DFT results

gas-phase oxidative addition Ru(Me-amd)2(CO) + CH4 → RuH(Me-amd)2(CH3)(CO), Me-amd: N,N'-dimethylacetamidinate | PW6B95-D3(BJ)//ωB97X-D3(BJ) (remark: the same calculation in ωB97M-V missed its lab check on activation energies; one step's saddle wasn't found in DFT) | singlet TS enthalpy at 298 K with respect to the isolated reactants (step 2 of 2): 121.5 kJ mol⁻¹
β-Si3N4(0001) with 6.0 NH2 and 6.0 NH per nm², band of the N-H stretch of weakly hydrogen-bonded NH bonded to two Si (one mode per cell) at the reacting site after the step Ru(dmbd)(CO)3 → Ru(dmbd)(CO)2* + CO (dmbd = 2,3-dimethylbutadiene), 1.5 nm² cell | r2SCAN+rVV10 (remark: such values missed their lab check in r2SCAN+rVV10; the product may have lower forms; rough for a hydrogen-bonded group) | anharmonic wavenumber ν̃_anh (Morse approximation): 3288 1/cm